[SevenNet-0 (machine-learned potential)] silver nitrate (AgNO3) (R3c): Voigt–Reuss–Hill shear modulus = 5.19 GPa, Hill-averaged Young's modulus = 14.87 GPa, C11 = 56.44 GPa, C12 = 45.27 GPa, C13 = 31.00 GPa, C33 = 32.70 GPa
[r²SCAN+D4] Cs2BaSi4 (Ima2): conduction-band effective mass = 0.96 m_0
[PW91] ordered Hf0.5Zr0.5O2, sheet, +2% uniaxial strain in its plane, at right angles to a shortest lattice vector, other dimensions held: conduction band minimum below the vacuum level = 3.66 eV
[WC] FePtB2 (Pmc2_1) (remark: doubtful: it includes the strain energy of another functional's geometry): formation energy per atom = -0.13 eV/atom